Computed values

Calculations on hexagonal W2Fe3Sb [#194] with PET-OMat-S (machine-learned potential) yield an E_f of 0.19 eV/atom.